Computed values

Crystal & Space group & System & Method & Remark & Result & observed \\
\hline
BeGeSb$_{2}$ & I$\bar{4}$2d & - & r²SCAN+rVV10 & - & axial thermal expansivity (1/a)(da/dT) at 300 K 6.5 ppm/K; coefficient of linear thermal expansion (CLTE) parallel to b at 300 K 6.5 ppm/K; linear thermal expansion coefficient along the c axis at 300 K 6.5 ppm/K & - \\
C54 RuAl$_{2}$ & - & hole-type charge carriers & r²SCAN+SOC & The undoped crystal's own electrons and holes change the coefficient by 10 μV/K or more up to 10¹⁸ per cm³ at 300 K, up to 10¹⁹ at 600 K and up to 10¹⁹ at 900 K, and the second set's often at heavier doping and lower temperature too. Those values hang on the gap, and on giving electrons and holes the same relaxation time. HSE06 gives these bands a gap of 0.58 eV & thermoelectric power at 600 K and a carrier density of 1e+18 cm⁻³ 116 μV K⁻¹; thermoelectric power at 600 K and a carrier density of 1e+19 cm⁻³ 146 μV K⁻¹; thermoelectric power at 600 K and a carrier density of 1e+20 cm⁻³ 75 μV K⁻¹ & - \\
Hg$_{2}$CdTe$_{2}$Se & Cmc2$_{1}$ & - & r²SCAN+rVV10 & - & mean atomic volume 32.6 Å³/atom & - \\
ScTaSi2O8 & No. 119 & - & HSE06 hybrid DFT & - & electronic dielectric constant 3.81; index of refraction 1.95; birefringence Δn 0.064; sub-bandgap reflectance 0.104; electronic polarizability 14.4 Å³ per formula unit & - \\
Li$_{4}$Ba$_{3}$Sb$_{4}$ & Immm & - & r²SCAN+SOC & The undoped crystal's own electrons and holes change the coefficient by 10 μV/K or more up to 10²⁰ per cm³ at 300 K, up to 10²⁰ at 600 K and up to 10²⁰ at 900 K, and the second set's often at heavier doping and lower temperature too. Those values, of which some even have their sign reversed, hang on the overlap, and on giving electrons and holes the same relaxation time. r2SCAN can close a real gap. HSE06 gives these bands a gap of 0.02 eV & S$_{undoped}$(300 K) with DOS scattering -32 μV K⁻¹; S$_{undoped}$(600 K) with DOS scattering -55 μV K⁻¹; S$_{undoped}$(900 K) with DOS scattering -68 μV K⁻¹ & - \\
Sc$_{3}$Ru$_{2}$Zn & P4/mmm & - & r2SCAN meta-GGA & - & Drude plasma frequency 5.8 eV; RMS Fermi speed 0.59 ×10⁶ m/s; ω$_{log}$ 16 meV; coupling-weighted RMS phonon energy 20 meV; EPC constant λ × second moment of the phonon energy ⟨ω²⟩ 140 meV²; energy below which phonons contribute 50% of the EPC constant λ 16 meV & - \\
Sr$_{2}$ZnGe$_{2}$OS$_{6}$ & P$\bar{4}$2$_{1}$m & - & r2SCAN meta-GGA & signs depend on the cell's orientation & linear electrooptic coefficient r63 (electronic only) 0.13 pm/V; linear electrooptic coefficient r41 (electronic only) 0.12 pm/V & - \\
MgF2 & I41/amd & at 600 K & r2SCAN meta-GGA & - & upper cut-off frequency enclosing 50% of the integrated spectral thermal conductivity κ(ω) 116 1/cm; upper cut-off frequency enclosing 90% of the integrated spectral thermal conductivity κ(ω) 312 1/cm & - \\
TbWB$_{4}$ & Pbam & at a temperature of 300 K & r2SCAN meta-GGA & - & κ$_{lat}$ 41 W/(m K); isotopically pure lattice thermal conductivity 43 W/(m K); lattice contribution to the thermal conductivity with 100 nm grains 13 W/(m K); thermal diffusivity of the lattice 16 mm²/s; isochoric heat capacity per unit volume 2.57 MJ/(m³ K); mode-heat-capacity-weighted average anharmonic linewidth as a percentage of frequency 0.35 & - \\
Al11O15N & P1 & at 600 K & r2SCAN meta-GGA & - & upper cut-off frequency enclosing 50% of the integrated spectral thermal conductivity κ(ω) 113 1/cm; upper cut-off frequency enclosing 90% of the integrated spectral thermal conductivity κ(ω) 237 1/cm & - \\
Ca$_{3}$VN$_{3}$ & Cmcm & - & HSE06 hybrid DFT & - & electronic dielectric constant 6.32; index of refraction 2.51; birefringence Δn 0.614; sub-bandgap reflectance 0.186; electronic polarizability 16.9 Å³ per formula unit & - \\
Ba$_{3}$LaS$_{4}$ & P2/c & - & r²SCAN+rVV10 & without LO-TO splitting & maximum zone-center phonon frequency (no LO-TO splitting) 241 1/cm & - \\
CaCoP$_{4}$O$_{12}$ & C2/c & - & r²SCAN+U & - & vibrational free energy at 50 K 96 meV per atom; vibrational free energy at 100 K 95 meV per atom; vibrational free energy at 200 K 87 meV per atom; vibrational free energy at 298 K 73 meV per atom; vibrational free energy at 600 K 1 meV per atom; vibrational free energy at 1000 K -146 meV per atom & - \\
NbOI2 & C2 & - & r²SCAN+rVV10 and r²SCAN & - & second-order elastic constant C$_{44}$ 19.7 GPa; second-order elastic constant C$_{55}$ 18.1 GPa; second-order elastic constant C$_{66}$ 11.1 GPa; second-order elastic constant C$_{15}$ -3.1 GPa; second-order elastic constant C$_{25}$ -0.6 GPa; second-order elastic constant C$_{35}$ -13.3 GPa & - \\
ScBr$_{3}$ & R$\bar{3}$ & electrons as charge carriers & HSE06+SOC & - & thermoelectric power at 900 K and a carrier density of 1e+18 cm⁻³ -833 μV K⁻¹; thermoelectric power at 900 K and a carrier density of 1e+19 cm⁻³ -634 μV K⁻¹; thermoelectric power at 900 K and a carrier density of 1e+20 cm⁻³ -436 μV K⁻¹; thermoelectric power at 900 K and a carrier density of 1e+21 cm⁻³ -235 μV K⁻¹ & - \\
Na$_{2}$Dy$_{2}$B$_{2}$TeO$_{10}$ & P2$_{1}$/c & at a temperature of 600 K & r2SCAN meta-GGA & - & upper cut-off frequency enclosing 50% of the integrated spectral thermal conductivity κ(ω) for 100 nm grains 61 1/cm; upper cut-off frequency enclosing 90% of the integrated spectral thermal conductivity κ(ω) for 100 nm grains 423 1/cm & - \\
cubic RbCdF$_{3}$ & - & - & r2SCAN meta-GGA & - & E above hull 0.0 meV per atom; energy of cohesion 3.60 eV per atom; crystallographic density D$_{x}$ 4.92 g/cm3 & density = 4.971 g/cm³ (perovskite (cubic), 298 K, X-ray) \\
ZrIn$_{3}$ & I4/mmm & - & r2SCAN meta-GGA & - & Drude plasma frequency 4.5 eV; RMS Fermi speed 0.73 ×10⁶ m/s; total density of states at E$_{F}$ (spin up + spin down) 0.32 per eV per atom; total e–ph coupling constant 0.23; transport electron-phonon coupling constant 0.24; phonon energy ħω where cumulative λ$_{tr}$(ω) reaches λ$_{tr}$/2 13 meV & - \\
KGdS2 & R-3m & - & r²SCAN+rVV10 & - & vibrational free energy at 50 K 31 meV per atom; vibrational free energy at 100 K 27 meV per atom; vibrational free energy at 200 K 9 meV per atom; vibrational free energy at 298 K -21 meV per atom; vibrational free energy at 600 K -154 meV per atom; vibrational free energy at 1000 K -390 meV per atom & - \\
HfPdSi & Pnma & holes & HSE06+SOC & - & peak thermoelectric power factor per relaxation time at 300 K 9.0 ×10¹⁰ W/(m K² s); peak thermoelectric power factor per relaxation time at 600 K 18 ×10¹⁰ W/(m K² s); peak thermoelectric power factor per relaxation time at 900 K 20 ×10¹⁰ W/(m K² s) & - \\
sillenite-type Bi$_{12}$SiO$_{20}$ & - & - & r2SCAN meta-GGA & - & upper limit of the phonon spectrum 849 1/cm; highest longitudinal-optic mode frequency at the Brillouin zone centre 849 1/cm; average phonon frequency 284 1/cm; Debye temp. (from avg. phonon frequency) 544 K; widest phononic band gap 130 1/cm; phonon zero-point energy E$_{ZP}$ 52.7 meV per atom & - \\
Cs2NaAsO4 & No. 11 & mobile electrons & r²SCAN+SOC & - & thermoelectric power at 600 K and a carrier density of 1e+18 cm⁻³ -471 μV K⁻¹; thermoelectric power at 600 K and a carrier density of 1e+19 cm⁻³ -276 μV K⁻¹; thermoelectric power at 600 K and a carrier density of 1e+20 cm⁻³ -109 μV K⁻¹ & - \\
Cd$_{2}$BeO$_{3}$ & Cmc2$_{1}$ & - & r²SCAN+SOC & The undoped crystal's own electrons and holes change the coefficient by 10 μV/K or more up to 10¹⁸ per cm³ at 900 K, and the second set's often at heavier doping and lower temperature too. Those values hang on the gap, and on giving electrons and holes the same relaxation time. r2SCAN usually makes a gap too narrow. HSE06 gives these bands a gap of 2.15 eV & Seebeck tensor component S$_{aa}$ at 900 K without doping -650 μV K⁻¹; undoped thermopower at 900 K with ∇T along b -517 μV K⁻¹; Seebeck coefficient S$_{c}$ of the undoped material at 900 K -228 μV K⁻¹ & - \\
CoAl$_{2}$Cr$_{3}$S$_{8}$ & R3m & - & r2SCAN meta-GGA & - & mean atomic volume 17.6 Å³/atom & - \\